Compound	Space group	Case	Method	Remark	Result
TiZr2N	Immm	(010) surface, 6.1 Å slab	r2SCAN	-	electronic DOS in a window of about ±0.2 eV centered on the Fermi energy 0.731 states/eV per atom
MnCrFe2	Immm	-	r2SCAN	doubtful	electronic DOS in a window of about ±0.4 eV centered on the Fermi energy 1.024 states/eV per atom; spin polarisation near the Fermi level -13.86 %; polycrystalline shear modulus in the Voigt-Reuss-Hill approximation 35.13 GPa; E_VRH 93.92 GPa; maximum local spin moment 2.958 Bohr magnetons; ν_H 0.337
InPt2SrSb	P21/m	(010) surface, 6.8 Å slab	PBEsol	-	computed electronic band gap 0.0 eV
GaAu5Sc6	Cmmm	-	r2SCAN	-	electronic DOS in a window of about ±0.4 eV centered on the Fermi energy 0.630 states/eV per atom
CuCo3Nb2	Ama2	(010) surface, 12.3 Å slab	HSE12s	-	electronic DOS in a window of about ±0.2 eV centered on the Fermi energy 0.458 states/eV per atom; spin polarisation near the Fermi level -7.37 %; maximum local spin moment 2.490 Bohr magnetons
Co3PtNi3	P63/m	(0001) surface, 10.2 Å film	CHGNet 0.3.0 (machine-learned potential)	-	surface energy σ 1.3 J/m2
NiMg	P63/mmc	(10-10) surface, 8.6 Å slab	MACE-MPA-0 (machine-learned potential)	-	surface energy σ 1.4 J/m2
wurtz-stannite Cu2MgSiSe4	-	Au substituting for Cu (Au_Cu), 1/8 substitution	HSE06	-	computed largest E_g near the Fermi energy 2.130 eV; computed energy gap between occupied and unoccupied states 2.130 eV
In3NiPd	P-3m1	(11-20) surface, 6.7 Å slab	PBEsol	-	surface energy σ 1.0 J/m2
Ca3CuN2O	P4/mmm	(110) surface, 12.3 Å film	r2SCAN	-	mean nearest-neighbour distance 2.104 Å; film thickness (nucleus to nucleus) 10.01 Å; shortest nearest-neighbor distance 1.791 Å
PtMoHf2	Fm-3m	Ag substituting for Pt (Ag_Pt), 1/8 substitution	optB86b-vdW	-	electronic DOS in a window of about ±0.4 eV centered on the Fermi energy 0.469 states/eV per atom
AlMo5Nb6	Immm	(001) surface, 20.3 Å slab	HSE06	-	electronic DOS in a window of about ±0.2 eV centered on the Fermi energy 0.553 states/eV per atom
AuBa2O2Cl	R-3m	-	DD-RSH-CAM	-	computed largest E_g near the Fermi energy 5.144 eV; computed energy gap between occupied and unoccupied states 5.144 eV
niobium carbide (NbC)	P63/mmc	neutral missing C atom (V_C) (site 1 of 2), 48-atom supercell, Nb-rich conditions	r2SCAN+SOC	-	energy of formation -0.7 eV
Ru3Ta5	P4/mmm	-	PBEsol	-	atomic volume 16 Å^3/atom
TiSi3C4	Cm	(010) surface, 6.3 Å slab	HSEsol	-	IP 5.5 eV
CsCNSe	Pnma	(010) surface, 12.7 Å slab	EV93	-	electron affinity (EA) 1.3 eV
RhLiK2H6	Fm-3m	-	PET-OMAD-S (machine-learned potential)	-	polycrystalline shear modulus in the Voigt-Reuss-Hill approximation 22.84 GPa; E_VRH 53.52 GPa; elastic constant C11 45.46 GPa; elastic constant C12 18.01 GPa; elastic constant C44 32.13 GPa; highest Γ-point phonon frequency of the simulation cell 1841 cm⁻¹
ZnPdY	P31m	Hf substituting for Y (Hf_Y), 1/9 substitution	PBEsol	-	electronic DOS in a window of about ±0.4 eV centered on the Fermi energy 0.659 states/eV per atom
Pb2Pt	I4/mcm	Bi substituting for Pb (Bi_Pb), 1/16 substitution	WC	doubtful: it includes the strain energy of another functional's geometry	substitution energy -0.1 eV
AlMnSi	P4/nmm	-	r2SCAN	doubtful; without LO-TO splitting	highest-frequency Γ mode without LO–TO splitting 421 cm⁻¹
NaCsTe	P4/nmm	-	HISS	-	computed electronic band gap 3.1 eV
SnHgRbCs	Amm2	neutral missing Hg atom (V_Hg), periodic cell with 32 atoms	PBEsol	-	computed energy gap between occupied and unoccupied states 0.000 eV
ordered Cd0.625Zn0.375Se0.75Te0.25	R3m	Cu substituting for Zn (Cu_Zn) (site 1 of 3), 1/9 substitution	MACE-MPA-0 (machine-learned potential)	-	substitution energy 1.0 eV